the manganese vanadium selenide MnV4Se8 [No. 216] was studied in r2SCAN and HSE06, where its maximum thickness-shear electromechanical coupling coefficient k² equals 0.1 %, its maximum effective transverse piezoelectric stress constant of a clamped thin film equals 0.05 C/m2 and its highest piezoelectric harvester figure of merit equals 0.02 GPa.
Within r²SCAN, Ca(OH)Cl [No. 186] is found to have a maximum thickness-shear electromechanical coupling coefficient k² of 13.7 %, a maximum effective transverse piezoelectric stress constant of a clamped thin film of 0.68 C/m2 and a highest piezoelectric harvester figure of merit of 6.9 GPa.